crystal; space group; system; method; remark; result
Ga diffusion along the Σ9 (221)[1-10] symmetric tilt grain boundary in fcc Au; -; -; RPBE; the same calculation in r2SCAN missed its lab check; "energy of the substitutional Ga above the most stable state of Ga there 0.00 eV; energy of the pair of substitutional Ga and a vacancy on Au sites above the most stable state of Ga there 0.22 eV; energy of the Ga interstitial or interstitialcy above the most stable state of Ga there 0.16 eV"
S substituting on the Si site at the (211) twin interface in C11b-type WSi₂; -; one segregated atom for every 0.85 nm² of boundary; r²SCAN; not checked against measurements; segregation energy from a substitutional site in bulk WSi2 (negative if bound) (most stable site) -1.40 eV
monoclinic ZrO₂, space group P21/c, with Lu on 3.12% and Nb on 3.12% of cation sites; -; zero stress, one Zr₃₀LuNbO₆₄ special quasirandom structure (SQS); r2SCAN+rVV10; -; "effective coordination number of O 3.4; mean bond length of O 2.140 Å"
HfO2; Pca21; W on Hf's site, in its lowest form at each charge; DD-r2SCAN; "the supercell may bias an open shell's anisotropy; not checked against measurements"; "lowest principal value of the elastic dipole (positive if it expands the crystal) (charge +1, Fermi level at the valence band top) -9.1 eV; middle principal value of the elastic dipole (positive if it expands the crystal) (charge +1, Fermi level at the valence band top) -7.0 eV; highest principal value of the elastic dipole (positive if it expands the crystal) (charge +1, Fermi level at the valence band top) -4.0 eV"
the reaction CH3C(O)CC(CH3)O* → CH3CCC(CH3)O* + O* on Al/Rh-terminated RhAl(110); -; -; harmonic transition-state theory on RPBE//rev-vdW-DF2; -; "log10 of the forward rate constant in s⁻¹ (200 °C) 2.0; log10 of the forward rate constant in s⁻¹ (300 °C) 3.8; log10 of the forward rate constant in s⁻¹ (400 °C) 5.1; log10 of the backward rate constant in s⁻¹ (300 °C, per site at unit coverages) 2.5"
a-SiO₂, surface OH number density = 4.1 per nm²; -; etch step (*O)3Si(OH) + H2O(g) → (*O)2Si(OH)2 + *OH (H2O breaking the Si-O back bond), initial d(Si–O) = 1.59, 1.61, 1.64, 1.65 Å at one Si site, 1.45 nm² supercell; r2SCAN+rVV10; "one patch of a glass that a learned potential made; one site of one small amorphous model; the surface is metastable, as it has a lower form"; "zero-point correction to the activation barrier (from the adsorbed state) -0.04 eV; zero-point correction to the transition-state energy (relative to the separated reactants) 0.07 eV; zero-point correction to the adsorption energy before reaction 0.11 eV; zero-point correction to the reaction energy (from the separated reactants to the product) 0.08 eV"
amorphous oxide with a metal composition of In:Ga:Zn = 1:1:4; -; "O atom (neighbours Zn at 1.95 Å (which has 4 O), Zn at 1.96 Å (5 O), In at 2.13 Å (5 O); 2.34 Å from the defect) at interstitial H (charge -1; as H on metal; nearest metals Zn at 1.7 Å, Zn at 1.8 Å, Zn at 2.2 Å, Zn at 2.7 Å and Zn at 2.9 Å)"; r²SCAN; "not checked against measurements; a learned potential made the glass; usually not the lowest form at this charge; without the cell's charged background, about 0.2 eV higher per unit of positive charge; with the core hole its sign may differ"; "initial-state O 1s binding-energy shift (relative to its element's mean in the defect-free film) -0.64 eV; initial-state O 1s binding-energy shift (relative to the same atom without the defect) -0.79 eV"
a-HfO₂/a-Al₂O₃ stack; -; "O atom (bonded to 1 Al at 1.70 Å and 1 Hf at 1.90 Å with an angle of 148°; 5.2 Å from the defect's centre; 0.6 Å into the amorphous Al2O3 from the interface) at interstitial H (charge -1; 0.1 Å into the amorphous HfO2 from the interface) in a stack"; PBEsol ΔSCF on HSE06 geometries; "atoms' shifts narrowly missed their lab check; one small model of the interface; includes a wider rearrangement of the stack; the band offset between the layers probably has the wrong sign"; "core-level O 1s binding-energy shift (relative to the mean line inside the amorphous HfO2 without the defect) 0.02 eV; initial-state part of the O 1s shift (relative to the mean line inside the amorphous HfO2 without the defect) -0.49 eV; final-state (screening) part of the O 1s shift (relative to the mean line inside the amorphous HfO2 without the defect) 0.51 eV"
the gas-phase dissociative electron attachment e⁻ + SiH2(vinyl) → SiH(vinyl) + H⁻; -; -; CCSD(T)//ωB97X-D3(BJ); not checked against measurements; thermochemical threshold energy at 0 K 2.08 eV
reaction MoCp(NO)* → Mo(NO)* + (Cp)* on Mo(321); -; -; rev-vdW-DF2; "this method puts whole depositions too far uphill; a ligand is bound by another atom than usual"; reaction energy (each species adsorbed separately) -0.23 eV
gas-phase reaction GaBr3(thf) → GaBr3 + THF; -; thf: tetrahydrofuran; a collision-limit estimate on ωB97M(2)//PBE0-D3(BJ); not checked against measurements; "log10 of an upper bound on the high-pressure rate constant in s⁻¹ (200 °C) 6.0; log10 of an upper bound on the high-pressure rate constant in s⁻¹ (300 °C) 8.2; log10 of an upper bound on the high-pressure rate constant in s⁻¹ (400 °C) 9.7"
h-BN-like layered hexagonal AlN (layers held flat); -; pinned to the wurtzite polymorph's (0001) surface mesh, biaxial in-plane strain of -2%; r²SCAN; not checked against measurements; "lattice constant a 3.045 Å; lattice constant c 4.525 Å"